Calculated properties

The reaction O-[C3H9Si]* + HfCp2Cl2 → O-Hf(C5H5)2Cl* + [C3H9Si]Cl (HfCp2Cl2 = dichlorobis(cyclopentadienyl)hafnium) at a full inhibitor layer of (dimethylamino)trimethylsilane (bound by SiMe3(NMe2) + H* → SiC3H9* + C2H7N; 2.8 per nm²) on amorphous SiO2 with 4.1 OH per nm² (1.45 nm² cell, gas at 10 Pa) was studied in transition-state theory on r2SCAN+rVV10 (remark: not checked against measurements; a higher saddle may lie on the way; one patch of a glass that a learned potential made; the slab has a lower form; with estimated vibrations), where its Arrhenius activation energy referenced to the adsorbed state at 250 °C equals 2.69 eV, its log₁₀ of the Arrhenius prefactor for the surface reaction starting from the adsorbed state, in s⁻¹, at 250 °C equals 10.6, its log10 of the surface reaction rate constant relative to the adsorbed state, k in s⁻¹, T = 250 °C equals -15.3, its log k_b (base 10, backward reaction, s⁻¹) at 250 °C equals -5.0 and its decadic logarithm of the reaction probability per incident molecule at 250 °C equals -27.9.